[DD-RSH-CAM] MgCd2Zn2O5 [I-4m2], Hg substituting for Zn, 1 in 10: calculated widest gap near the Fermi level = 2.848 eV, calculated gap between filled and empty levels = 2.848 eV
[HSE06] FrK2NbO4 [I-42m], neutral Fr self-interstitial (Fr(i)), 32 atoms/cell: calculated widest gap near the Fermi level = 4.836 eV, calculated gap between filled and empty levels = 0.000 eV
[PBEsol] Pb8Se3Te5 [P-4m2], Al substituting for Pb (site 1 of 4), 1 in 16: calculated widest gap near the Fermi level = 0.243 eV, calculated gap between filled and empty levels = 0.000 eV
[WC] Sc2Sb2Se3Te3, sheet: calculated widest gap near the Fermi level = 0.833 eV, calculated gap between filled and empty levels = 0.833 eV